First-principles data

Within ωB97X-D3(BJ), gaseous Rh(PF3)2 is found to have a magnitude of the dipole moment of 3.05 D.
tetragonal (P42/nmc) HfO2 (clamped to the polar phase's (001) plane at 0% biaxial strain, in its own lowest orientation) was studied in r²SCAN+rVV10 (remark: this method missed its lab check), where its energy difference from the polar Pca2_1 film, E − E_film(Pca2_1) equals 85.8 meV per formula unit.
the bond-breaking step that turns adsorbed CH3CCHC(CH3)O into adsorbed CH3CCHC(CH2)O plus hydrogen adatom on Co/Si-terminated CoSi(100) was studied in rev-vdW-DF2 (remark: not checked against measurements), where its energy of reaction with all species adsorbed separately equals 0.21 eV.
the reaction MoH((CH3)3CN)2Cl* + H* → Mo((CH3)3CN)2Cl* + H2* on Mo(110) was studied in harmonic transition-state theory on RPBE//rev-vdW-DF2 (remark: probably too high; only an estimate, as no saddle converged; further bonds break past the saddle), where its log10 of the reverse rate coefficient in s⁻¹ per surface site at 300 °C, for unit coverages of the reacting species equals 9.0.
Within PBE0-D3(BJ)//ωB97X-D3(BJ), the gas-phase ion-pair formation e⁻ + RhCp(CO)(PH3) → RhCp(CO)⁻ + PH3⁺ + e⁻ (remark: not checked against measurements) is found to have a 0 K thermochemical threshold energy of 10.29 eV.
Within DFT (r2SCAN), oxygen vacancy in a metal-insulator-metal structure with amorphous Al2O3 and Mo(110) electrodes (7.4 Å from the electrode's outer plane at interface 1, in the amorphous Al2O3, at a site bonded to 3 Al, 8.9×10¹³ per cm²) (remark: one site in one model; another charge is nearly as low) is found to have a q at E_F of the electrode of 2 e, an electron transfer to the electrode from the defect (QTAIM/Bader), number of electrons of 0.65 and a nearest Al-Al distance spanning the vacancy of 3.11 Å.
An O atom (bonded to 1 In and 2 Ga at 1.86 to 2.11 Å) in amorphous InGaZnO4 of low density (5.24 g/cm³) (defect-free, quenched sample 1) was studied in DFT (r2SCAN) (remark: such values missed their lab check; a learned potential made the glass), where its C_Q (e²qQ/h) of ¹⁷O equals 5.33 MHz and its asymmetry parameter η of the electric field gradient tensor equals 0.36.
Te on the O site (Te_O) in monoclinic zirconia (charge 0, on the O site with 3 Zr at 2.05 to 2.16 Å, atom: Zr with 7 O at 2.04 to 2.37 Å and 1 Te at 3.37 Å, 3.4 Å from the defect) was studied in r²SCAN ΔSCF (remark: such values missed their lab check, which had only other elements), where its ΔBE(Zr 3d) vs. defect-free bulk equals 0.14 eV, its initial-state contribution to the Zr 3d core-level shift relative to the perfect crystal equals 0.26 eV and its final-state term of the Zr 3d CLS (referenced to the defect-free bulk) equals -0.12 eV.
Within ωB97M-V without VV10//ωB97X-D3(BJ), gaseous SnMe2(tBu) (name: (tert-butyl)dimethyltin) (remark: not checked against measurements) is found to have a mean static electronic polarizability ⟨α⟩ of 18.6 Å^3.
a substitutional fluorine impurity (F_O) in amorphous In-Ga-Zn-O of composition In:Ga:Zn = 3:1:1 (Fermi level at the conduction band minimum, against ½F2 and ½O2) was studied in HISS (remark: a learned potential made the glass; not checked against measurements; the sites that gave a value needn't be typical; some sites trap no further electrons; some of its traps are shallow in r2SCAN, and may ionise in a larger cell), where its site-to-site standard deviation of the formation energy in charge state -1 equals 0.73 eV.
the Os-Al compound Os2Al3 (I4/mmm) (r2SCAN structure) was studied in DFT (r2SCAN), where its ⟨v_F⟩ equals 6.30 ×10⁵ m/s.
B on Si's site next to interstitial Fe in diamond cubic Si (Fd-3m) (charge +1, spin 2, about Cs symmetry, nucleus: B with 4 Si at 2.10 to 2.17 Å and 1 Fe at 2.17 Å, part of the defect, 2.17 Å from the atom with the most spin) was studied in hybrid DFT (HSE06) (remark: in a test radical the isotropic part was over 25% off the all-electron value), where its principal ¹¹B hyperfine coupling constant of smallest magnitude equals -3.19 MHz, its intermediate-magnitude principal value of A(¹¹B) equals -4.66 MHz, its principal ¹¹B hyperfine coupling constant with the largest absolute value equals -5.87 MHz and its core spin-polarisation contribution to the ¹¹B Fermi contact term equals -1.72 MHz.